Calculations on Ba₃BO₃As [P6₃/mmc] with r2SCAN meta-GGA yield an EFG Vzz (B) of 2.68 ×10²¹ V/m², an EFG asymmetry parameter η at the B site of 0.00, an absolute value of the nuclear quadrupole coupling constant of boron of 2.63 MHz, a highest B NQR frequency of 1.32 MHz, an EFG Vzz (As) of -1.81 ×10²¹ V/m² and an EFG asymmetry parameter η at the As site of 0.00.

Calculations on NaBa2OsO6 [Fm-3m] with HSE06 hybrid DFT yield a theoretical direct gap Eg^dir of 1.16 eV.

With r2SCAN meta-GGA, we obtain for WAmBaKO₆ [F4̄3m] a depth of the other spin channel's band edge below the valence band maximum of 2.19 eV and an opposite-spin conduction band edge above the CBM of 0.68 eV.

With r2SCAN+rVV10, we obtain for TaF₅ [Pnma] a bulk modulus B0 of 16 GPa.